Computed values

We ran ωB97X-D3(BJ) on gaseous In(C5Me5)Me2⁻ (doublet, rearranged, anion of: dimethyl(pentamethylcyclopentadienyl)indium) and found that its q_Hirshfeld(In) is 0.25 e and its net Hirshfeld spin population at the In site is 0.64.
We ran ωB97X-D3(BJ) on gaseous InF3(thf) (name: trifluoro(tetrahydrofuran)indium) and found that its q_Hirshfeld(In) is 0.79 e, its net charge on each F atom from Hirshfeld population analysis is -0.36 e and its Hirshfeld charge on the tetrahydrofuran ligand is 0.29 e.
When gaseous InI (name: indium monoiodide) is calculated with ωB97X-D3(BJ), the q_Hirshfeld(In) is 0.30 e and the q_Hirshfeld(I) is -0.30 e.
When gaseous In(OMe)⁺ (doublet, cation of: methoxoindium) is calculated with ωB97X-D3(BJ), the q_Hirshfeld(In) is 0.80 e, the Hirshfeld charge on the methoxy ligand is 0.20 e, the net Hirshfeld spin population at the In site is 0.01 and the Hirshfeld spin on the OMe ligand is 0.99.
We ran ωB97X-D3(BJ) on gaseous InF3(SMe2)⁻ (doublet, anion of: (dimethyl sulfide)trifluoroindium) and found that its q_Hirshfeld(In) is 0.32 e, its minimum Hirshfeld charge on a single F atom is -0.45 e, its most positive fluorine Hirshfeld atomic charge is -0.43 e, its Hirshfeld charge on the dimethyl sulfide ligand is 0.01 e, its net Hirshfeld spin population at the In site is 0.74 and its minimum Hirshfeld spin population on any F atom is 0.07.
We ran ωB97X-D3(BJ) on gaseous InCl(OEt) (name: chloro(ethoxo)indium) and found that its q_Hirshfeld(In) is 0.54 e, its q_Hirshfeld(Cl) is -0.28 e, its Hirshfeld fragment charge of the ethoxido ligand is -0.25 e, its net Hirshfeld spin population at the In site is 0.64, its net Hirshfeld spin population at the Cl site is 0.14 and its sum of Hirshfeld atomic spin populations over the ethoxide ligand is 0.22.
We ran ωB97X-D3(BJ) on gaseous In(NCO) (name: (isocyanato)indium) and found that its q_Hirshfeld(In) is 0.46 e and its Hirshfeld charge on the isocyanato ligand is -0.45 e.
We ran ωB97X-D3(BJ) on gaseous InHEt⁺ (singlet, cation of: ethylhydridoindium) and found that its q_Hirshfeld(In) is 0.95 e, its charge from Hirshfeld population analysis on the lone H bound to the central In is -0.04 e and its ethyl group Hirshfeld charge q(Et) is 0.08 e.
We ran ωB97X-D3(BJ) on gaseous In(NHMe)3 (name: tris(methylamido)indium) and found that its q_Hirshfeld(In) is 0.67 e and its Hirshfeld charge on each methylamido ligand is -0.22 e.
When gaseous InMe2(CF3)⁻ (doublet, anion of: dimethyl(trifluoromethyl)indium) is calculated with ωB97X-D3(BJ), the q_Hirshfeld(In) is 0.13 e, the net Hirshfeld charge of each methyl (CH3) ligand is -0.33 e, the net charge on the trifluoromethyl ligand from Hirshfeld population analysis is -0.48 e, the net Hirshfeld spin population at the In site is 0.74, the Hirshfeld spin population of each methyl group bound to the central atom is 0.1 and the Hirshfeld spin density on the CF3 group is 0.07.
When gaseous InCl2(NSi2H6)⁺ (doublet, cation of: dichloro(disilylamido)indium) is calculated with ωB97X-D3(BJ) (remark: the ion is at best metastable), the q_Hirshfeld(In) is 0.79 e, the net charge on each Cl atom from Hirshfeld population analysis is -0.12 e, the Hirshfeld charge on the disilylamido ligand is 0.46 e, the net Hirshfeld spin population at the In site is 0.03, the Hirshfeld atomic spin population of each Cl is 0.00 and the Hirshfeld spin population on the disilylamido ligand is 0.98.
We ran ωB97X-D3(BJ) on gaseous InMe2(SH)⁺ (doublet, cation of: dimethyl(sulfanyl)indium) and found that its q_Hirshfeld(In) is 0.76 e, its net Hirshfeld charge of each methyl (CH3) ligand is -0.04 e, its sum of Hirshfeld atomic charges over the SH fragment is 0.32 e, its net Hirshfeld spin population at the In site is 0.02, its Hirshfeld spin population of each methyl group bound to the central atom is 0.01 and its Hirshfeld spin population on the sulfanyl ligand is 0.96.
When gaseous InF2(NH2) (name: amidodifluoroindium) is calculated with ωB97X-D3(BJ), the q_Hirshfeld(In) is 0.87 e, the net charge on each F atom from Hirshfeld population analysis is -0.36 e and the Hirshfeld charge of the amido ligand is -0.15 e.
When gaseous InCl2(StBu)⁺ (doublet, cation of: (tert-butanethiolato)dichloroindium) is calculated with ωB97X-D3(BJ), the q_Hirshfeld(In) is 0.68 e, the net charge on each Cl atom from Hirshfeld population analysis is -0.14 e, the Hirshfeld charge on the tert-butanethiolato ligand is 0.60 e, the net Hirshfeld spin population at the In site is 0.03, the Hirshfeld atomic spin population of each Cl is 0.00 and the Hirshfeld spin population on the tert-butanethiolato ligand is 0.96.
We ran ωB97X-D3(BJ) on gaseous InMe(SH)⁻ (singlet, anion of: methyl(sulfanyl)indium) and found that its q_Hirshfeld(In) is -0.12 e, its methyl ligand Hirshfeld charge q(Me) is -0.40 e and its sum of Hirshfeld atomic charges over the SH fragment is -0.47 e.
We ran ωB97X-D3(BJ) on gaseous InCl3(OMe2)⁻ (doublet, anion of: trichloro(dimethyl ether)indium) and found that its q_Hirshfeld(In) is 0.29 e, its net charge on each Cl atom from Hirshfeld population analysis is -0.42 e, its Hirshfeld charge on the dimethyl ether ligand is -0.03 e, its net Hirshfeld spin population at the In site is 0.59, its Hirshfeld atomic spin population of each Cl is 0.14 and its Hirshfeld spin population on the dimethyl ether ligand is 0.00.
We ran ωB97X-D3(BJ) on gaseous In(OiPr)2 (name: diisopropoxoindium) and found that its q_Hirshfeld(In) is 0.50 e, its Hirshfeld charge on each isopropoxo ligand is -0.25 e, its net Hirshfeld spin population at the In site is 0.59 and its Hirshfeld spin population on each isopropoxo ligand is 0.20.
We ran ωB97X-D3(BJ) on gaseous InMe3(NHMe2) (name: (dimethylamine)trimethylindium) and found that its q_Hirshfeld(In) is 0.47 e, its net Hirshfeld charge of each methyl (CH3) ligand is -0.24 e and its Hirshfeld charge on the dimethylamine ligand is 0.25 e.
We ran ωB97X-D3(BJ) on gaseous InEt3⁺ (doublet, cation of: triethylindium) and found that its q_Hirshfeld(In) is 0.73 e, its least positive Hirshfeld charge on one ethyl ligand is 0.01 e, its most positive Hirshfeld charge on one ethyl ligand is 0.26 e, its net Hirshfeld spin population at the In site is 0.14, its lowest Hirshfeld spin population on one ethyl ligand is 0.05 and its highest Hirshfeld spin population on one ethyl ligand is 0.78.
We ran ωB97X-D3(BJ) on gaseous InOCl (name: chlorooxoindium) and found that its q_Hirshfeld(In) is 0.72 e, its q_Hirshfeld(O) is -0.52 e and its q_Hirshfeld(Cl) is -0.20 e.
We ran ωB97X-D3(BJ) on gaseous InCl3(OH2)⁻ (doublet, in loosely held pieces, anion of: aquatrichloroindium) and found that its q_Hirshfeld(In) is 0.27 e, its minimum Hirshfeld charge on a single Cl atom is -0.40 e, its most positive chlorine Hirshfeld atomic charge is -0.37 e, its net Hirshfeld spin population at the In site is 0.69, its minimum Hirshfeld spin population on any Cl atom is 0.10 and its highest chlorine atomic spin population (Hirshfeld) is 0.11.
We ran ωB97X-D3(BJ) on gaseous In(OH)2⁻ (singlet, anion of: dihydroxoindium) and found that its q_Hirshfeld(In) is -0.06 e, its least positive Hirshfeld partial charge on a hydroxide ligand is -0.48 e and its maximum Hirshfeld group charge q(OH) of an individual hydroxo ligand is -0.46 e.
We ran ωB97X-D3(BJ) on gaseous InH2(OSiMe3)⁺ (doublet, cation of: dihydrido(trimethylsiloxo)indium) and found that its q_Hirshfeld(In) is 0.72 e, its Hirshfeld net atomic charge of each hydrogen atom bonded only to the central indium atom is -0.08 e, its Hirshfeld charge on the trimethylsiloxo ligand is 0.45 e, its net Hirshfeld spin population at the In site is 0.00, its Hirshfeld atomic spin population of each lone hydrogen atom on the central indium is 0 and its Hirshfeld spin population on the trimethylsiloxo ligand is 0.99.
We ran ωB97X-D3(BJ) on gaseous InMe2(OMe)⁺ (doublet, cation of: methoxodimethylindium) and found that its q_Hirshfeld(In) is 0.80 e, its net Hirshfeld charge of each methyl (CH3) ligand is -0.02 e, its Hirshfeld charge on the methoxy ligand is 0.25 e, its net Hirshfeld spin population at the In site is 0.01, its Hirshfeld spin population of each methyl group bound to the central atom is 0.01 and its Hirshfeld spin on the OMe ligand is 0.98.
When gaseous InMe3(NCMe) (name: (acetonitrile)trimethylindium) is calculated with ωB97X-D3(BJ), the q_Hirshfeld(In) is 0.51 e, the net Hirshfeld charge of each methyl (CH3) ligand is -0.24 e and the Hirshfeld charge on the acetonitrile ligand is 0.19 e.
We ran ωB97X-D3(BJ) on gaseous InMe3(NMe3)⁺ (doublet, cation of: trimethyl(trimethylamine)indium) and found that its q_Hirshfeld(In) is 0.61 e, its lowest Hirshfeld charge on a single methyl ligand is -0.09 e, its Hirshfeld charge per methyl ligand (most positive value) is 0.18 e, its Hirshfeld charge on the trimethylamine ligand is 0.39 e, its net Hirshfeld spin population at the In site is 0.12 and its lowest integrated Hirshfeld spin density on a single CH3 ligand is 0.04.
We ran ωB97X-D3(BJ) on gaseous InF3 (name: indium trifluoride) and found that its q_Hirshfeld(In) is 0.99 e and its net charge on each F atom from Hirshfeld population analysis is -0.33 e.
We ran ωB97X-D3(BJ) on gaseous InMe(OEt)⁺ (singlet, cation of: ethoxo(methyl)indium) and found that its q_Hirshfeld(In) is 0.96 e, its methyl ligand Hirshfeld charge q(Me) is 0.08 e and its Hirshfeld fragment charge of the ethoxido ligand is -0.04 e.
When gaseous InBrI⁻ (singlet, anion of: bromoiodoindium) is calculated with ωB97X-D3(BJ), the q_Hirshfeld(In) is 0.00 e, the q_Hirshfeld(Br) is -0.50 e and the q_Hirshfeld(I) is -0.50 e.
We ran ωB97X-D3(BJ) on gaseous InCl2Br (name: bromodichloroindium) and found that its q_Hirshfeld(In) is 0.63 e, its net charge on each Cl atom from Hirshfeld population analysis is -0.23 e and its q_Hirshfeld(Br) is -0.17 e.
We ran ωB97X-D3(BJ) on gaseous InH(NMe2) (name: (dimethylamido)hydridoindium) and found that its q_Hirshfeld(In) is 0.37 e, its charge from Hirshfeld population analysis on the lone H bound to the central In is -0.13 e, its Hirshfeld (stockholder) charge on the dimethylamido moiety is -0.24 e, its net Hirshfeld spin population at the In site is 0.75, its Hirshfeld spin density on the terminal H of the central In atom is 0.16 and its Hirshfeld spin population of the NMe2 group is 0.10.
When gaseous InCl(NMe2)2⁻ (doublet, anion of: chlorobis(dimethylamido)indium) is calculated with ωB97X-D3(BJ), the q_Hirshfeld(In) is 0.29 e, the q_Hirshfeld(Cl) is -0.45 e, the minimum Hirshfeld charge of any NMe2 ligand is -0.43 e, the most positive Hirshfeld (stockholder) charge on a coordinated N(CH₃)₂ group is -0.41 e, the net Hirshfeld spin population at the In site is 0.67 and the net Hirshfeld spin population at the Cl site is 0.07.